Calculated properties

thermal ALD of Ti₅Si₃ on Si/Ti-terminated Ti₅Si₃(0001) from Ti(CH₃CH(CH₃)O)4, then Si₂H₆, doses: 10 Pa for 2 s then 100 Pa for 10 s, with 5 s purges | a mean-field microkinetic model on RPBE//rev-vdW-DF2 (worse than guessing on published processes) (remark: this model missed its lab check; the model has no sink for the precursor's carbon, so any that stays limits growth; no growth of Ti5Si3; that may be false, as this functional puts deposition too far uphill) | net Si growth per cycle (100 °C) 0.00 atoms/nm² | net Ti growth per cycle (100 °C) 0.00 atoms/nm² | net Si growth per cycle (200 °C) 0.00 atoms/nm² | net Ti growth per cycle (200 °C) 0.00 atoms/nm² | net Si growth per cycle (300 °C) 0.00 atoms/nm² | net Ti growth per cycle (300 °C) 0.00 atoms/nm²
TiBr₄→SiHCl₃→H₂ thermal ALD of TiSi₂ on Si/Ti-terminated C54 TiSi₂(131) (a < b < c), doses: 10 Pa for 2 s then 100 Pa for 10 s then 100 Pa for 10 s, with 5 s purges | a mean-field microkinetic model on RPBE//rev-vdW-DF2 (worse than guessing on published processes) (remark: this model missed its lab check; some by-products' volatility is assumed; no growth of TiSi2; that may be false, as this functional puts deposition too far uphill) | net Si growth per cycle (200 °C) 0.00 atoms/nm² | net Ti growth per cycle (200 °C) 0.00 atoms/nm² | net Si growth per cycle (300 °C) -0.042 atoms/nm² | net Ti growth per cycle (300 °C) -0.021 atoms/nm²